Calculated properties

Task: estimate the HSE06 on r2SCAN geometries result for an H atom (neighbours Zn at 1.62 Å (which has 3 O), Zn at 1.73 Å (3 O); nearest O at 2.55 and 2.76 Å) at an O vacancy holding one H (charge 0; as H on metal; the missing O was bonded to 4 Zn; nearest metals Zn at 1.8 Å, Zn at 1.9 Å, Zn at 2.1 Å, Zn at 2.4 Å and Zn at 3.6 Å) in amorphous Ga-Zn oxide (Ga:Zn = 1:5) (remark: not checked against measurements; a learned potential made the glass; this form is never the stable one in HSE06).
Answer: isotropic hyperfine constant A$_{iso}$ of ¹H 2.7 MHz, smallest-magnitude principal value of the ¹H hyperfine tensor 1.4 MHz, ¹H A-tensor principal value (middle by absolute value) 2.1 MHz and principal value of A(¹H) with the largest magnitude 4.6 MHz